Computed values

According to the study of a defect (r2SCAN, against HSE06's band edges), a substitutional lead impurity at the yttrium site (Pb_Y) in M'-yttrium orthotantalate has a defect formation energy for a midgap Fermi level, minimized over the allowed atomic chemical potentials of 0.89 eV.

At the r2SCAN0 level, trigonal Ba9Ca17VO27 [P3m1, trigonal] shows a calculated Eg of 2.93 eV.

According to r2SCAN+rVV10, rhombohedral ZnHfF6 [R-3, rhombohedral] has a rigidity modulus of 27 GPa and a Young's modulus of 61 GPa.

According to DFT (r2SCAN), δ-lithium metaaluminate has a theoretical density of 3.53 g/cm³, an energy relative to the most stable decomposition products of 35 meV per atom and a cohesive energy of 5.65 eV atom⁻¹. Measurements on it find a density of 3.51 g/cm³ (δ).

According to DFT (r2SCAN), orthorhombic PrGa4 [Imma, orthorhombic] has a ΔHf of -0.47 eV atom⁻¹.

At the DFT (r2SCAN) level, the (11-20) surface of hexagonal BaMg6Zn4 [P-6m2, hexagonal] shows a surface energy per unit area of 0.77 J m⁻².

At the r2SCANh level, B-phase vanadium(IV) oxide (remark: the magnetic order is undecided) shows a maximum local magnetic moment of 0.86 μB, a μ0M of 0.34 T and a ferromagnetic stabilization energy relative to the lowest competing magnetic order of 0.0 meV per magnetic atom.

According to DFT (r2SCAN), tetragonal Tm3Ir2Cd [P4/mmm, tetragonal] has an atomic volume of 20.8 Å^3/atom.

According to DFT (r2SCAN), tetragonal Sr2CuN2 [I4/mmm, tetragonal] (remark: the magnetic order is undecided) has a magnetization M of 0.00 μ_B/atom.

At the DFT (r2SCAN) level, the (041) surface of orthorhombic EuMg2Ag [Cmcm, orthorhombic] shows a work function Φ of 3.01 eV.

According to hybrid DFT (HSE06), cubic Nd3BiO6 [Ia-3, cubic] (remark: 4f levels left out) has a calculated Eg of 3.52 eV.

At the DFT (r2SCAN) level, tetragonal Zr2B [I4/m, tetragonal] shows an atomic volume of 16.5 Å^3/atom.

At the hybrid DFT (HSE06) level, monoclinic ScSe2 [C2/m, monoclinic] shows a calculated Eg of 0.91 eV.

At the r2SCAN+rVV10 level, monoclinic PtSe4 [P21/c, monoclinic] shows a theoretical density of 7.46 g/cm³, an energy relative to the most stable decomposition products of 64 meV per atom, a cohesive energy of 3.59 eV atom⁻¹ and an electronic density of states at the Fermi level N(EF) of 0.21 per eV per atom.

According to hybrid DFT (HSE06), orthorhombic CaPrAlO4 [Cmcm, orthorhombic] (remark: 4f levels left out) has a calculated Eg of 4.66 eV.

According to HSE06 with spin-orbit coupling where it matters, averaged at 300 K, over all directions, half-Heusler ScPtSb has a HSE06 mean hole effective mass mh* of 0.31 m_0.

At the r2SCAN+U level, a neutral oxygen monovacancy (V_O) in monoclinic Li3W4O4(PO4)5 [Cc, monoclinic] (O-rich) shows a ΔEf of 4.16 eV.

According to DFT (r2SCAN), Lu3Y [P63/mmc] has a magnetization M of 0.61 μ_B/atom.

According to the study of a defect in HSE06 (with r2SCAN's lattice and size correction), interstitial Ni in Ga3AlP4 [I-42m] has an EC − ED (HSE06) of 1.54 eV and a HSE06 ionization energy of the deepest defect level, measured from the nearer band edge of 0.74 eV.

According to DFT (r2SCAN), the (0001) surface of trigonal iridium disulphide [P-3m1, trigonal] has a work function Φ of 5.76 eV.

According to learned potential, on a structure that it relaxed and DFT didn't, the (11-20) surface of hexagonal MnNiGa (slab: large) has an O adsorption energy from a machine-learned potential (geometry optimized with that potential, not DFT) of -0.625 eV.

According to DFT (r2SCAN), RhIr2 [Immm] has a calculated Eg of 0.00 eV.

According to r2SCAN+rVV10, tetragonal Ag2MgSiS4 [I-42m, tetragonal] has a bulk elastic modulus of 67 GPa.

According to r2SCAN, against HSE06's band edges, a sodium interstitial defect (Na_i) in monoclinic Mg2ZrO4 [C2/m, monoclinic] has a donor transition level below the conduction band minimum of 0.97 eV and an ionisation energy of the defect's deepest level with respect to the closer band edge of 0.97 eV.